CsMn₂AsPo (space group P4/mmm)
functional: r²SCAN+rVV10
E_f: -0.7 eV atom⁻¹